Calculated properties

compound, symmetry, case, theory, remark, net p spin on the atom (in its PAW sphere) [electrons]
alpha-aluminum oxide, R-3c, "calcium-silicon pair (Ca_Al–Si_Al), charge -1, spin 1/2, about C1 symmetry, nucleus: O with 3 Al at 1.79 to 1.91 Å, 2.3 Å from the atom with the most spin", HSE, this charge is never the stable one, 0.047